Calculated properties

C4H6O4 (space group P21/c)
functional: r2SCAN+rVV10
effective mass of electrons at an angle of 6° to [10−1]: 2.4 mₑ
conduction-band effective mass along b: 6.2 mₑ
effective electron mass m*_e (∥ [101]): 14 mₑ

Al2Te2O7 (space group No. 15)
functional: DFT-r2SCAN
electron effective mass along a direction 13° from the reciprocal axis c*: 0.85 mₑ
conduction-band effective mass along b: 1.2 mₑ
electron effective mass in a direction tilted 13 degrees from the a axis: 3.4 mₑ

Tl2CdSnBr6 (space group No. 146)
functional: r2SCAN+rVV10
electron mass m* in the basal (ab) plane: 0.39 mₑ
effective electron mass in the c direction: 0.40 mₑ

Ga2SeS2 (space group No. 9)
functional: DFT-r2SCAN
electron effective mass along a direction 4° from the reciprocal axis c*: 0.20 mₑ
electron effective mass in a direction tilted 4 degrees from the a axis: 0.31 mₑ
conduction-band effective mass along b: 0.32 mₑ